{"compound": "a-Ti0.8Pb0.2O1.8", "method": "r²SCAN+rVV10", "remark": "a learned potential made the glass", "ρ [g/cm³]": 5.074, "elastic modulus (E) [GPa]": 96.6, "average cation coordination number": 5.74, "average bond length [angstrom]": 2.080, "ΔE_f [eV atom⁻¹]": -3.04}
{"compound": "amorphous B61C31N8 at 1.539 g/cm³", "method": "r²SCAN+rVV10", "remark": "a learned potential made the glass", "elastic modulus (E) [GPa]": 126, "average coordination number Z": 3.79, "average bond length [angstrom]": 1.628, "ΔE_f [eV atom⁻¹]": 0.260, "pressure (−Tr(σ)/3) [GPa]": -3.1}
{"compound": "a-Si0.3Zn0.3Sn0.2W0.2O1.9", "method": "r²SCAN with HSE06's shift", "remark": "a learned potential made the glass", "calculated optical band gap (Tauc) [eV]": 4.15, "n at 633 nm": 1.815}
{"compound": "amorphous As21Te50Se29", "method": "r²SCAN with HSE06's shift", "remark": "a learned potential made the glass", "n at 1550 nm": 3.954}
{"compound": "a-S0.5Te0.26Sb0.24", "method": "r²SCAN+rVV10", "remark": "a learned potential made the glass", "ρ [g/cm³]": 4.449, "elastic modulus (E) [GPa]": 20.9, "average bond length [angstrom]": 2.537, "ΔE_f [eV atom⁻¹]": -0.0631}
{"compound": "amorphous C29B27N23Si21 at 2.329 g/cm³", "method": "DFT (r2SCAN)", "remark": "a learned potential made the glass", "ε_s": 8.91}
{"compound": "a-Si0.54Al0.24Ta0.22O1.99", "method": "hybrid DFT (HSE06)", "remark": "a learned potential made the glass", "calculated gap with tail states [eV]": 5.18}
{"compound": "amorphous Ti87Si13 oxide", "method": "DFT (r2SCAN)", "remark": "a learned potential made the glass", "ε_s": 24.1}
{"compound": "a-S0.85Sb0.15", "method": "a learned potential", "ρ [g/cm³]": 2.776, "total atom concentration [atoms/nm³]": 36.73}
{"compound": "amorphous Co43Fe27B22Cr8", "method": "DFT (r2SCAN)", "remark": "a learned potential made the glass", "ρ [g/cm³]": 7.721, "average coordination number Z": 12.2, "average bond length [angstrom]": 2.432, "ΔE_f [eV atom⁻¹]": 0.0398}
{"compound": "amorphous Si69Al24Ca7 oxynitride with 22% N", "method": "r²SCAN with HSE06's shift", "remark": "a learned potential made the glass", "calculated optical band gap (Tauc) [eV]": 5.77, "n at 633 nm": 1.641}
{"compound": "a-Te0.353Ge0.3As0.27Se0.077", "method": "r²SCAN+D3", "remark": "a learned potential made the glass", "formation energy E_f [eV atom⁻¹]": 0.0536}
{"compound": "a-Si0.5Al0.39Y0.11O1.75", "method": "r²SCAN+rVV10", "remark": "a learned potential made the glass", "ρ [g/cm³]": 2.924, "elastic modulus (E) [GPa]": 90.0, "average cation coordination number": 4.40, "average bond length [angstrom]": 1.793, "ΔE_f [eV atom⁻¹]": -3.13}
{"compound": "a-Sb0.44S0.39Ge0.17", "method": "r²SCAN+rVV10", "remark": "a learned potential made the glass", "ρ [g/cm³]": 4.612, "elastic modulus (E) [GPa]": 27.9, "average coordination number Z": 2.82, "average bond length [angstrom]": 2.573, "ΔE_f [eV atom⁻¹]": -0.0831}
{"compound": "a-Al0.405Y0.36Si0.165Ti0.07O1.62", "method": "DFT (r2SCAN)", "remark": "a learned potential made the glass", "formation energy E_f [eV atom⁻¹]": -3.347}
{"compound": "a-SiN (atomic ratio Si:N = 60:40, density 2.467 g/cm³)", "method": "r²SCAN+rVV10", "remark": "a learned potential made the glass", "elastic modulus (E) [GPa]": 159, "average coordination number Z": 3.52, "average bond length [angstrom]": 1.966, "ΔE_f [eV atom⁻¹]": -0.588, "pressure (−Tr(σ)/3) [GPa]": -5.5}
{"compound": "amorphous As44Sb13Ge6Te37", "method": "DFT (r2SCAN)", "remark": "a learned potential made the glass", "ε_s": 30.4}
{"compound": "a-Zn0.56Si0.24W0.2O1.64", "method": "DFT (r2SCAN)", "remark": "a learned potential made the glass", "ε_s": 8.16}
{"compound": "a-Se0.52Te0.3In0.11Sn0.07", "method": "DFT (r2SCAN)", "remark": "a learned potential made the glass", "ε_s": 21.6}
{"compound": "amorphous Fe42Co34B24", "method": "DFT (r2SCAN)", "remark": "a learned potential made the glass", "ρ [g/cm³]": 7.700, "average coordination number Z": 12.2, "average bond length [angstrom]": 2.428, "ΔE_f [eV atom⁻¹]": -0.0127}
{"compound": "Fe0.85B0.1P0.05 amorphous alloy", "method": "DFT (r2SCAN)", "remark": "a learned potential made the glass", "ρ [g/cm³]": 7.335, "average coordination number Z": 12.3, "average bond length [angstrom]": 2.530, "ΔE_f [eV atom⁻¹]": 0.0281}
{"compound": "amorphous Ge25Sb20Se39Te16", "method": "r²SCAN with HSE06's shift", "remark": "a learned potential made the glass; this method failed a lab check: Tauc gap, between like materials", "calculated optical band gap (Tauc) [eV]": 0.863}
{"compound": "a-Se0.74Sb0.2S0.06", "method": "DFT (r2SCAN)", "remark": "a learned potential made the glass", "ε_s": 15.6}
{"compound": "a-Te0.328As0.27Ge0.18Si0.15Se0.072", "method": "r²SCAN+D3", "remark": "a learned potential made the glass", "formation energy E_f [eV atom⁻¹]": 0.0274}